First-principles data

With r2SCAN on r2SCAN+rVV10 geometries, we obtain for an I atom (in I2Si; bonded to Si, and to Ge of the surface; one of 2 alike) of reacted SiI4 (split into I2Si (on Ge) and 2 × I (on Ge)) on adsorbate-free Ge(100) with buckled Ge-Ge dimers in a p(2×2) arrangement (coverage 0.78 per nm²) (remark: other products may be lower) a Bader charge of I (ground state) of -0.33 e, a Bader charge of I (with the core hole, counting its charge) of 0.12 e and an adsorbate's gain of Bader electrons with the core hole (which overstates the charge transfer) of 0.39.

Calculations on an iodine interstitial defect in tantalum carbide (space group Fm$\bar{3}$m) (most stable site, I takes a site of C and pushes that atom out, I next to 6 Ta and 12 C, host C displaced off the lattice sites) with r2SCAN yield a Bader charge of I of -0.56 e and a Bader volume of I of 19.8 Å³.

Calculations on an iodine interstitial defect in iridium oxide (space group P4$_{2}$/mnm) (most stable site, I next to 3 O and 1 Ir, host Ir displaced off the lattice sites) with r2SCAN yield a Bader charge of I of 1.92 e and a Bader volume of I of 14.1 Å³.

With r2SCAN, we obtain for interstitial I in W (space group Pm-3n) (most stable site, I next to 9 W, host W displaced off the lattice sites) a Bader charge of I of -0.68 e and a Bader volume of I of 18.4 Å³.